When the reaction GaCl3(g) → GaCl2* + Cl* (dissociative adsorption; GaCl2 goes to the As atom and Cl to the Ga atom) at two bonded surface atoms (bare Ga and bare As) on clean (110) surface of GaAs (cell cross-section 1.35 nm² parallel to the surface) is calculated with r²SCAN+rVV10, the Ga-As internuclear distance across the new bond in the optimized product structure is 2.34 Å and the Cl-Ga internuclear distance across the new bond in the optimized product structure is 2.18 Å.
We ran DD-r²SCAN on Be on B's site in h-BN in P63/mmc (net spin 1 μB at charge 0 and 0 μB at charge -1) (remark: such values missed their lab check) and found that its full width at half maximum of the emission band at 0 K for electron capture at charge 0 is 0.66 eV and its PL FWHM (0 K, hole capture, initial charge -1) is 0.52 eV.
When the band of the antisymmetric Hf-O stretch of O bonded to four Hf (mixed with the antisymmetric Hf-O stretch of O bonded to three Hf; one mode per cell) at the reacting site after the step HfCl4 → HfCl3* + Cl* on bare monoclinic HfO2(-111) (1.3 nm² cell) is calculated with r²SCAN+rVV10 (remark: the product may have lower forms; less sure, as it couples to atoms that were held), the participation of the named motion in the band is 63 %.
We ran one-shot HSE06 on r²SCAN+rVV10 orbitals and geometries on a freestanding (101)-oriented Hf0.5Zr0.5O2 thin film 8 cation layers thick, cut from the ferroelectric orthorhombic Pca2_1 phase (unpassivated surfaces, -3% equibiaxial strain, polar direction c, Hf and Zr ordered in alternate layers) (remark: not checked against measurements) and found that its excess energy of the equally strained parent bulk over the zero-strain bulk monoclinic polymorph (P21/c) is 144.4 meV per cation.
We ran HISS on sulfur incorporated on the oxygen sublattice in rutile SnO2 (spin magnetic moments of 0 and 1 μB in charge states +2 and +1, respectively, metastable in charge state +2) (remark: one charge is never the lowest (negative U); this method missed its lab check) and found that its (1+/2+) CTL above the VBM is 1.77 eV and its (1+/2+) CTL below the CBM is 2.28 eV.
We ran r²SCAN+rVV10 on an O atom (in C9H21O3Ti; bonded to C and Ti; one of 3 alike) of the adsorbed product of the step O-SiMe3* + Ti(OiPr)4 → O-Ti(OiPr)3* + SiMe3(OiPr) (earlier: SiMe3(NMe2) binds at O-H and loses NMe2 as HNMe2) on α-cristobalite SiO2(101) with 4.9 single silanols per nm² (coverage 0.61 per nm²) (remark: the product may have lower forms) and found that its interatomic distance between bonded O and C atoms is 1.43 Å, its interatomic distance between bonded O and Ti atoms is 1.78 Å and its vertical distance above the highest heavy atom of the adsorbate-free surface is 2.4 Å.
When an In atom (neighbours O at 2.06, 2.06, 2.10, 2.13 and 2.33 Å; nearest metal Ga at 3.00 Å) in amorphous In-Ga-Zn-O (In:Ga:Zn = 3:1:1) (pristine structure from quench run 5) is calculated with r²SCAN ΔSCF (remark: not checked against measurements; a learned potential made the glass), the In 3d binding energy relative to the average for indium in the defect-free film is -0.06 eV.
We ran r²SCAN on r²SCAN+rVV10 geometries on the reaction In-O + NH3 → In-NH2 + H-O of one molecule with one In-O bond in amorphous InGaZnO4 (lowest found in a search over such bonds) (remark: the same calculation in r2SCAN+rVV10 missed its lab check on reaction energies; a learned potential made the glass; the search is unsure in glasses with a metal; the attacked bond doesn't fully break; includes a lasting rearrangement of the glass) and found that its reaction energy ΔE referenced to the isolated molecule and the bare glass, negative if favorable is 0.16 eV.
When an O atom (bonded to 3 Ga; to 2 Ga without the defect; 3.96 Å from the defect) at interstitial H (charge -1; as a hydroxyl; nearest metals Ga at 2.2 Å, Zn at 2.5 Å, Ga at 2.5 Å, Ga at 2.7 Å and Ga at 3.1 Å) in amorphous Ga-Zn-O with Ga:Zn = 5:1 is calculated with HSE06 on r²SCAN geometries (remark: such values missed their lab check; a learned potential made the glass; metals trap two of the electrons; includes a lasting rearrangement of the glass), the ¹⁷O C_Q is 5.43 MHz.
When CH3CH(CH3)OH* → CH3C(CH3)OH* + H* on Mo(110) already carrying 4.5 × 10¹⁴ N(CH3)2/cm² (1.12 nm² of surface per periodic cell) is calculated with rev-vdW-DF2 (remark: this method missed its lab check on clean surfaces' barriers; the layer rearranges into a higher form than its reference, and a lower one may exist), the reaction barrier measured from the adsorbed reactant is 1.79 eV and the transition-state level on the energy profile, with the gas-phase reactant as zero is 1.46 eV.
We ran r²SCAN on rescaled PBEsol geometries on an unsupported 0.79-nm-thick nanosheet with (0001) faces, made of Co in P63/mmc (slab of 4 atomic layers, ordered F adlayer (9.6 atoms/nm²) on the top surface, 300 K, transport along [11-20]) (remark: not checked against measurements; a lower magnetic state may have been missed) and found that its ballistic conductance per unit width G/W is 8.18 G₀/nm, its ballistic conductance per unit cross-sectional area is 0.792 ×10¹⁵ S/m², its ballistic conductance per unit area relative to bulk is 0.747, its σ/σ_bulk (same constant τ) is 0.697, its percentage of ballistic conductance carried by majority-spin electrons is 50 % and its fraction of the adsorbate-free film's ballistic conductance along the same lattice direction is 0.763.
When the decomposition of MoCl5* to MoCl4* + Cl* over silicon-terminated tetragonal MoSi2(112) with preadsorbed molybdenum (19.4 atoms/nm²) (1.24 nm² of surface per periodic cell) is calculated with RPBE//rev-vdW-DF2 (remark: an adsorbed state may be short-lived; it may split as it lands; the surface itself rearranges; the layer rearranges into a lower form than its reference; the saddle has no imaginary mode on a rigid slab; further bonds break past the saddle), the transition-state energy relative to the separately adsorbed products is 2.23 eV.
When [Pb(C2H3N3)(H2O)5]²⁺ + C2H3N3 = [Pb(C2H3N3)2(H2O)3]²⁺ + 2 H2O (aqueous) (ligand, in any protonation state: 1,2,4-triazole) is calculated with DLPNO-CCSD(T)/CBS//B3LYP-D4 plus ωB97M-V/SMD solvation with no outer waters (remark: the same calculation in ωB97M-V/SMD missed its lab check; the method's mean absolute error on like measurements is 9.5 log units), the log stability constant (log₁₀ K) at 25 °C is -0.1.
We ran rev-vdW-DF2 on an ordered monolayer of the phosphonic acid C18H39O3P (R-PO(OH)2 → RPO3H* + ½ H2, R = octadecyl) on bare Nb(110) (4.34 molecules per nm², 1 per cell) (remark: this kind of calculation missed its lab check; such changes were mostly too negative) and found that its work-function modification Δϕ due to the coating is -2.31 eV.
When an isolated Ag adatom at a close-packed step edge of Ir(100) is calculated with r²SCAN+rVV10 (remark: this method missed its lab check on metal adatoms), the energy change on adsorbing a free atom at the step's foot (negative if bound) is -3.746 eV.
We ran r²SCAN+rVV10 on Zr-alloyed PbTiO3 perovskite with 2 Zr on the Ti sublattice per 8 formula units (one quasi-random atomic arrangement, vanishing stress tensor, symmetry P4mm, pseudo-cubic axes a, b, c from shortest to longest) (remark: not checked against measurements; functionals give different forms of the perovskite cell) and found that its lattice parameter a is 3.932 Å, its lattice parameter b is 3.932 Å, its unit cell parameter c is 4.257 Å, its V per formula unit is 65.83 Å^3 and its avg. ∠M–X–M (X = anion linking MX₆ octahedra) is 165.7 deg.